Simulation summary

At the DD-PBE0 on r2SCAN+rVV10 geometries level, Zr-substituted perovskite SrTiO3 (1 Zr on Ti sites per 4 formula units) (biaxially strained (110) film, ε = 0%, space group P1) (remark: not checked against measurements; for one orientation of the dopants) shows a theoretical bandgap of 3.9 eV.
At the DD-PBE0 on r2SCAN+rVV10 geometries level, a (110)-oriented rock-salt SrO/BaO superlattice ((m, n) = (1, 1) cation layers, stress σ = 0, space group P4mm) (remark: not checked against measurements) shows a theoretical bandgap of 4.3 eV.
At the HSE06 level, HfO2 (polar orthorhombic, No. 29) doped with Gd on 6.25% of cation sites and F on 3.12% of anion sites (no applied stress, one SQS realization with cell contents Hf30Gd2O62F2) (remark: not checked against measurements; 4f levels left out) shows a theoretical bandgap (counting any defect levels) of 6.1 eV.
According to r2SCAN+rVV10, polar orthorhombic (Pca21) ZrO2 with Sb on 18.8% of the cation sites and compensating vacancies on 4.69% of the O sites (stress-free, one quasi-random Zr26Sb6O61 cell) (remark: not checked against measurements) has a theoretical bandgap (counting any defect levels) of 2.7 eV.
According to r2SCAN+rVV10, perovskite SrTiO3:Y,Al (4 Y_Sr + 4 Al_Ti per 8 f.u.) (one quasirandom arrangement, vanishing stress tensor, sp. gr. P1) (remark: not checked against measurements) has a theoretical bandgap of 3.0 eV.
At the HSE06 level, wurtzite Al0.75Sc0.25N with 4.17% Ca and 4.17% Hf on the cation sublattice (no applied stress, one SQS realization with cell contents Al32Sc12Hf2Ca2N48) (remark: this method missed its lab check) shows a theoretical bandgap (counting any defect levels) of 4.3 eV.
According to DD-PBE0 on r2SCAN+rVV10 geometries, rutile TiO2 with 1 Al for Ti and 1 interstitial H in 8 formula units (lowest arrangement found, (001) film at -2% biaxial strain, space group P1) (remark: not checked against measurements) has a theoretical bandgap of 3.5 eV.
At the HSE06 on r2SCAN+rVV10 geometries level, the polar Pca2₁ phase of HfO2 with 25 cat.% Sn (no applied stress, one SQS realization with cell contents Hf24Sn8O64) (remark: not checked against measurements) shows a theoretical bandgap (counting any defect levels) of 5.0 eV.
At the PBEsol level, Al0.75Sc0.25N:Ca,Hf (2.08 and 2.08 cat%, respectively), layered hexagonal structure with the layers fixed flat (no applied stress, one SQS realization with cell contents Al34Sc12HfCaN48) (remark: the same calculation in HSE06 missed its lab check) shows a theoretical bandgap (counting any defect levels) of 1.8 eV.
According to r2SCAN, silicon-doped zinc blende Al0.67Sc0.33N, 18.8% of cation sites, with vacancy compensation on 6.25% of cation sites (no applied stress, one SQS realization with cell contents Al20Sc16Si9N48) (remark: the same calculation in HSE06 missed its lab check) has a theoretical bandgap (counting any defect levels) of 2.1 eV.
At the DD-PBE0 on r2SCAN+rVV10 geometries level, TiO2 (anatase, 8 f.u. cell, 1 Sn in place of Ti) (film orientation: (101), biaxial strain: -2%, space group: Cm, No. 8) (remark: not checked against measurements) shows a theoretical bandgap of 3.7 eV.
At the HSE06 on r2SCAN+rVV10 geometries level, wurtzite AlN with Er on 41.7% of the cation sites (stress-free, one quasi-random Al28Er20N48 cell, uniform polarization reversal through the layered hexagonal structure) (remark: 4f levels left out) shows a theoretical bandgap (at the transition state) of 2.4 eV.